Calculated properties

Mg at the Σ3 (111)[11̄0] symmetric tilt grain boundary in bcc Mo, replacing Mo, 2.91 solute atoms per nm² by DFT-r2SCAN -> d_min(Mg-Mo) 2.89 Å, Bader charge q_B of the Mg impurity 1.55 e, change in grain boundary normal expansion with respect to the clean boundary 0.07 Å